Computed values

| Formula | Space group | Functional | Result |
|---|---|---|---|
| ordered Hf0.25Zr0.75 | No. 194 | r2SCAN | average net Bader charge per Hf atom -0.68 e; average net Bader charge per Zr atom 0.24 e |
| CsCl-type LuHg | - | r2SCAN | average net Bader charge per Lu atom 1.60 e; average net Bader charge per Hg atom -1.60 e |
| Ca2ZrNbN4 | No. 10 | r2SCAN | average net Bader charge per Ca atom 1.39 e; average net Bader charge per Zr atom 2.25 e; average net Bader charge per Nb atom 2.22 e; average net Bader charge per N atom -1.81 e |
| Na5PuO6 | C2/m | r2SCAN | average net Bader charge per Na atom 0.87 e; average net Bader charge per Pu atom 2.67 e; average net Bader charge per O atom -1.17 e |
| caesium tetraiodoferrate(III) | No. 14 | r2SCAN+U+rVV10 | average net Bader charge per Cs atom 0.84 e; average net Bader charge per Fe atom 1.13 e; average net Bader charge per I atom -0.49 e |
| Ti2VFe5B2 | No. 127 | r2SCAN | average net Bader charge per Ti atom 1.47 e; average net Bader charge per V atom 0.90 e; average net Bader charge per Fe atom -0.48 e; average net Bader charge per B atom -0.72 e |
| BaSrZn2 | Pmc21 | r2SCAN | average net Bader charge per Ba atom 1.00 e; average net Bader charge per Sr atom 1.21 e; average net Bader charge per Zn atom -1.10 e |
| CaPdAu3 | No. 63 | r2SCAN | average net Bader charge per Ca atom 1.48 e; average net Bader charge per Pd atom -0.22 e; average net Bader charge per Au atom -0.42 e |